{"formula": "AgZn2AlS4", "sg": "I-42m", "case": "In on Zn's site", "xc": "DD-RSH-CAM", "remark": "further charges may be stable", "(0/+) defect level above the top of the valence band [eV]": 3.33, "(0/+) defect level below the bottom of the conduction band [eV]": 0.48, "(-/0) defect level above the top of the valence band [eV]": 3.45, "(-/0) defect level below the bottom of the conduction band [eV]": 0.36}
{"formula": "4H-SiC", "case": "C self-interstitial paired with a S substitutional on C", "xc": "DFT (r2SCAN)", "remark": "S_C–C_i(+2) is lower with its parts further apart", "(+/2+) defect level above the top of the valence band [eV]": 0.25}
{"formula": "Ba2LaTaO6", "sg": "C2/m", "case": "K on Ba's site", "xc": "r2SCAN with HSE06 band edges", "(0/+) defect level above the top of the valence band [eV]": 0.81, "(0/+) defect level below the bottom of the conduction band [eV]": 4.29, "(-/0) defect level above the top of the valence band [eV]": 0.91, "(-/0) defect level below the bottom of the conduction band [eV]": 4.19}
{"formula": "CdZn4Te4Se", "sg": "Imm2, orthorhombic", "case": "Zn vacancy defect, 4d position, fractional coordinates 0, 0.4, 0.03", "xc": "hybrid DFT (HSE06)", "remark": "further charges may be stable", "(2-/-) defect level above the top of the valence band [eV]": 0.56, "(2-/-) defect level below the bottom of the conduction band [eV]": 1.47}
{"formula": "MgZn2N2", "sg": "P-3m1", "case": "N vacancy", "xc": "hybrid DFT (HSE06)", "remark": "further charges may be stable", "(0/+) defect level above the top of the valence band [eV]": 1.45, "(0/+) defect level below the bottom of the conduction band [eV]": 0.00}
{"formula": "HfSiO4", "sg": "I41/amd", "case": "vacancy of Hf next to interstitial H", "xc": "PBE0", "remark": "the host may rearrange around v_Hf–H_i(+2); the host may rearrange around v_Hf–H_i(+1)", "(+/2+) defect level above the top of the valence band [eV]": 1.03}
{"formula": "ferroelectric orthorhombic HfO2", "case": "Ta substitutional on Hf paired with a Sc substitutional on Hf", "xc": "DFT (r2SCAN)", "remark": "some electrons of Sc_Hf–Ta_Hf(-5) may be the host's own; Sc_Hf–Ta_Hf(-5) may not be converged; some electrons of Sc_Hf–Ta_Hf(-6) may be the host's own; Sc_Hf–Ta_Hf(-6) may not be converged", "(6-/5-) defect level above the top of the valence band [eV]": 5.04}
{"formula": "ZnGeAsP", "sg": "Cc", "case": "Li on Zn's site", "xc": "hybrid DFT (HSE06)", "(-/0) defect level above the top of the valence band [eV]": 0.03, "(-/0) defect level below the bottom of the conduction band [eV]": 1.58}